DFT results

orthorhombic SnNiCu2(100) (space group #59), 6.4 Å thick layer; MACE-MPA-0 (machine-learned potential); γ_surf: 0.9 J/m²
Ti3NbN4 (space group I4/mmm), (100) surface, 10.7 Å film; PBE; γ_surf: 1.2 J/m²
cubic YP(001) (space group #225), 14.0 Å thick layer; rev-vdW-DF2 (remark: doubtful: it includes the strain energy of another functional's geometry); γ_surf: 1.0 J/m²
alpha-Ga2O3(0001) (space group #167), 9.1 Å thick layer; PBE+D3(BJ) (remark: doubtful: it includes the strain energy of another functional's geometry); γ_surf: 1.3 J/m²
rhombohedral AgCoY2Sb2(11-20) (space group #160), 9.1 Å thick layer; PBEsol; γ_surf: 1.2 J/m²
wurtzite BeO (space group P63mc), (10-10) surface, 14.0 Å film; PBEsol; γ_surf: 1.5 J/m²
TiAl (space group P-3m1), (10-10) surface, 7.7 Å film; LDA (remark: doubtful: it includes the strain energy of another functional's geometry); γ_surf: 1.7 J/m²
tetragonal WGeSi(110) (space group #107), 11.5 Å thick layer; optB86b-vdW (remark: doubtful: it includes the strain energy of another functional's geometry); γ_surf: 2.3 J/m²
hexagonal K3P(0001) (space group #194), 20.3 Å thick layer; r2SCAN (remark: doubtful: it includes the strain energy of another functional's geometry); γ_surf: 0.2 J/m²
cubic NiAl3(111) (space group #221), 13.3 Å thick layer; r²SCAN+rVV10 (remark: doubtful: it includes the strain energy of another functional's geometry); γ_surf: 0.8 J/m²
CdHgS2 (space group Pca21), (100) surface, 3.6 Å film; LDA (remark: doubtful: it includes the strain energy of another functional's geometry); γ_surf: 0.4 J/m²
orthorhombic Nb2TaN3(010) (space group #38), 4.4 Å thick layer; MACE-MPA-0 (machine-learned potential); γ_surf: 2.6 J/m²
TiGeSi (space group F222), (110) surface, 6.3 Å film; optB86b-vdW (remark: doubtful: it includes the strain energy of another functional's geometry); γ_surf: 1.8 J/m²
zinc blende InSb(110) (space group #216), 4.7 Å thick layer; PET-MAD-S 1.6 (machine-learned potential); γ_surf: 0.4 J/m²
orthorhombic NiCoAs2(001) (space group #58), 3.6 Å thick layer; PBE; γ_surf: 0.6 J/m²
FeB-type HfSi(100) (space group #62), 6.9 Å thick layer; r²SCAN+rVV10 (remark: doubtful: it includes the strain energy of another functional's geometry); γ_surf: 2.8 J/m²
sinoite (Si2N2O), (010)-oriented surface, 11.0 Å thick layer; SevenNet-0 (machine-learned potential); γ_surf: 2.1 J/m²
wurtzite CdS (space group P63mc), (11-20) surface, 8.4 Å film; r2SCAN; γ_surf: 0.4 J/m²
alpha-W(110), 4.5 Å thick layer; PBE; γ_surf: 3.2 J/m² [observed: W (Im-3m): mean surface energy = 2.9 J/m²]
rock salt MgO(110), 4.5 Å thick layer; LAK (remark: doubtful: it includes the strain energy of another functional's geometry); γ_surf: 2.6 J/m² [observed: MgO (Fm-3m): mean surface energy = 1 J/m² (298 K, in vacuum)]
orthorhombic LaSO(110) (space group #64), 13.4 Å thick layer; PBEsol+D3(BJ) (remark: doubtful: it includes the strain energy of another functional's geometry); γ_surf: 1.3 J/m²
tetragonal FeTl2GeTe4(100) (space group #121), 12.3 Å thick layer; PBEsol; γ_surf: 0.2 J/m²
hexagonal TaSiC2(11-20) (space group #186), 8.1 Å thick layer; PBE; γ_surf: 1.8 J/m²
cubic Au(111) (space group #229), 3.7 Å thick layer; WC (remark: doubtful: it includes the strain energy of another functional's geometry); γ_surf: 1.3 J/m² [observed: Au (fcc, Fm-3m): mean surface energy = 1.4 J/m²]
monoclinic Ru2Y5(001) (space group #15), 10.7 Å thick layer; PBEsol; γ_surf: 1.4 J/m²
rhombohedral ordered In0.5Al0.5N(11-20) (space group #160), 6.6 Å thick layer; LDA (remark: doubtful: it includes the strain energy of another functional's geometry); γ_surf: 1.8 J/m²
Pt2Mo-type Ni2V(010) (space group #71), 8.8 Å thick layer; PET-OMat-S (machine-learned potential); γ_surf: 2.8 J/m²
orthorhombic Al2CuCo(010) (space group #26), 5.1 Å thick layer; vdW-DF-C09 (remark: doubtful: it includes the strain energy of another functional's geometry); γ_surf: 2.2 J/m²
trigonal ordered Mg0.5Zn0.5Se(11-20) (space group #156), 8.3 Å thick layer; r²SCAN+D4 (remark: doubtful: it includes the strain energy of another functional's geometry); γ_surf: 0.5 J/m²
trigonal ZnMg2S3(11-20) (space group #164), 9.1 Å thick layer; revPBE (remark: doubtful: it includes the strain energy of another functional's geometry); γ_surf: 0.7 J/m²
InGaAlN3 (space group Cm), (010) surface, 4.9 Å film; LDA (remark: doubtful: it includes the strain energy of another functional's geometry); γ_surf: 2.1 J/m²
high-temperature clinoenstatite (MgSiO3), (001)-oriented surface, 7.4 Å thick layer; PET-OMat-S (machine-learned potential); γ_surf: 1.2 J/m²